{"compound": "Ta in place of one Zr atom 4.6 Å below the Si-terminated ZrSi2(021) surface", "system": "axes c < a < b", "method": "RPBE on rescaled rev-vdW-DF2 geometries", "remark": "the same calculation in rev-vdW-DF2 missed its lab check on pure metals", "energy to replace one zirconium atom with tantalum using the elemental solids as reservoirs [eV]": 1.01}
{"compound": "Mo((CH3)3CN) adsorbed on Mo(110) precovered with 10.7 O per nm²", "system": "1.12 nm² surface supercell", "method": "rev-vdW-DF2", "remark": "this method missed its lab check on clean surfaces; the layer rearranges into a higher form than its reference, and a lower one may exist; the layer has a lower arrangement that the search missed", "formation energy relative to Mo(s), CH4(g), NH3(g) and H2(g) [eV]": 3.01}
{"compound": "the aqueous conversion of [Ba(C2H3O2)(H2O)7]⁺ (distorted dodecahedral, singlet, ligand bound by 1 carboxyl O) to [Ba(C2H3O2)(H2O)8]⁺ (capped square antiprismatic, singlet, ligand bound by 1 carboxyl O)", "system": "balanced by liquid water; ligand, in any protonation state: acetate", "method": "LC-ωPBE-D3(BJ)/SMD//B3LYP-D4 with no outer waters", "remark": "not checked against measurements", "standard Gibbs free energy change at 25 °C [kJ mol⁻¹]": 14.6}
{"compound": "clean InP (110)", "system": "reaction Mg(C5H5)2(g) → MgC5H5* + C5H5* (dissociative adsorption; MgC5H5 goes to the In atom and C5H5 to the P atom) at two top atoms that surface each other across a trough (bare In and bare P), surface cell area 1.47 nm²", "method": "r2SCAN+rVV10", "remark": "not checked against measurements", "adsorption energy prior to reaction, negative for binding [eV]": -1.10, "reaction energy from separated reactants to product [eV]": 0.11}
{"compound": "gas-phase EI fragmentation YH2 + e⁻ → [YH]⁺ + H + 2e⁻", "method": "PBE0-D3(BJ)//ωB97X-D3(BJ)", "remark": "not checked against measurements", "Eth (thermochemical, 0 K) [eV]": 8.89}
{"compound": "YNiSn", "space_group": "Pnma", "system": "r2SCAN structure, axes b < a < c", "method": "LAK", "⟨vF⟩ [×10⁵ m/s]": 4.56}
{"compound": "IrF6* + SiI3* → IrF5* + SiFI3* on the Si-terminated IrSi(011) surface (b < a < c)", "method": "r2SCAN+rVV10//rev-vdW-DF2", "remark": "the same calculation in rev-vdW-DF2 missed its lab check; only an estimate, as no saddle converged", "activation barrier with respect to the separately adsorbed reactants [eV]": 3.66}
{"compound": "Si(110), with one H on each top Si atom", "system": "reaction Si-H* + SnCl4 → Si-SnCl3* + HCl, 1.25 nm² cell", "method": "rev-vdW-DF2//r2SCAN+rVV10", "remark": "r2SCAN+rVV10 missed its lab check on barriers", "surface reaction barrier starting from the adsorbed state [eV]": 1.70, "apparent barrier (transition state vs. separated reactants) [eV]": 1.36}
{"compound": "amorphous In-Ga-Zn oxide (In:Ga:Zn = 2:2:1)", "system": "O atom (bonded to 1 In, 1 Ga and 1 Zn at 1.87 to 2.19 Å), defect-free, quenched sample 4", "method": "r2SCAN", "remark": "such values missed their lab check; a learned potential made the glass", "¹⁷O C_Q [MHz]": 4.29, "asymmetry parameter η of the electric field gradient tensor": 0.79}
{"compound": "amorphous SiO2 with 4.1 OH/nm²", "system": "reaction Mo(CO)6 → Mo(CO)5* + CO at a full inhibitor layer of CF3COOH (bound by CF3COOH + OH* → C2O2F3* + H2O; 3.4 per nm²), 1.45 nm² surface unit cell", "method": "rev-vdW-DF2//r2SCAN+rVV10", "remark": "not checked against measurements; an unconfirmed saddle; one patch of a glass that a learned potential made; the slab has a lower form", "apparent barrier (transition state vs. separated reactants) [eV]": 1.37, "surface reaction barrier starting from the adsorbed state [eV]": 1.82, "change in transition-state energy due to the inhibitor (inhibited − uninhibited, most favorable site on each) [eV]": 0.85}
{"compound": "a free-standing (100) film of 8 cation layers cut from tetragonal (P42/nmc) HfO2", "system": "indexed on a 3.6 × 3.6 × 5.2 Å cell, bare", "method": "r2SCAN+rVV10", "remark": "not checked against measurements; the film left that phase as it relaxed, and what it became depends on the search", "surface excess energy per unit area relative to the parent crystal, averaged over both sides [J/m²]": 1.642, "relative energy with the bulk monoclinic (P21/c) phase set to zero [meV per cation]": 598.8, "absolute vacuum-level difference between the two surfaces [eV]": 0.00}
{"compound": "gaseous NiCpH", "system": "name: (cyclopentadienyl)hydridonickel", "method": "ωB97M-V//ωB97X-D3(BJ)", "Ni 3d character of the added electron's orbital in the geometry-optimised anion [%]": 72, "C 2p character of the added electron's orbital in the geometry-optimised anion [%]": 13, "Ni 4s character of the added electron's orbital in the geometry-optimised anion [%]": 12, "root-mean-square (RMS) radius of the orbital occupied by the extra electron in the geometry-optimized anion [Å]": 1.4}